Computed values

Compound	System	Theory	Remark	Activation barrier from the separately adsorbed reactants [eV]
reaction CH3CH* + O* → CH2CH* + OH* on the Ru(10-15) surface	-	rev-vdW-DF2	this method missed its lab check	1.49
the reaction MoH2Cp2* + O* → MoH2(Cp)* + cyclo[CH(O)CHCHCHCH]* on Mo(110) precovered with 11.4 O per nm²	1.75 nm² cell	r²SCAN+rVV10//rev-vdW-DF2	the same calculation in rev-vdW-DF2 missed its lab check on clean surfaces' barriers; the layer rearranges into a lower form than its reference; the layer has a lower arrangement that the search missed; the barrier may be far too high, as the path may not begin at the reactant's lowest pose; the barrier may be too low, as DFT didn't follow the whole path; DFT didn't follow the whole path	1.92